Computed values

With r2SCAN+U, we obtain for Mn2Sc3AlO8 (space group P21/m) a shear modulus of 61 GPa and an elastic modulus (E) of 158 GPa.

Calculations on Mg2Ir6B (space group Fm-3m) with DFT (r2SCAN) yield a net magnetization of 0.00 μB/atom.

Calculations on NiScTe₂ (space group Pmna) with DFT (r2SCAN) yield a volume of 25.8 Å³/atom.

With DFT (r2SCAN), we obtain for orthorhombic BaSi2 (space group Pnma) a mass per unit volume of 3.64 g cm⁻³, an energy relative to competing phases of -31 meV atom⁻¹ and an E_coh of 4.25 eV/atom. Experiment gives it a density of 3.68 g/cm³ (orthorhombic BaSi2 type).

With DFT (r2SCAN), we obtain for Fe₈Pt (space group I4/mmm) a shear modulus of 65 GPa and an elastic modulus (E) of 175 GPa.

With DFT (r2SCAN), we obtain for the (121) face of orthorhombic CaMnO₃ a γ_surf of 1.33 J m⁻².

With r2SCAN+D4, we obtain for Lu₂Ge₂Se₅ (space group P3̄m1) a mass per unit volume of 6.54 g cm⁻³ and an energy relative to competing phases of 109 meV atom⁻¹.

Calculations on Hf2TaAlC2 (space group P63/mmc) with DFT (r2SCAN) yield a volume of 14.5 Å³/atom.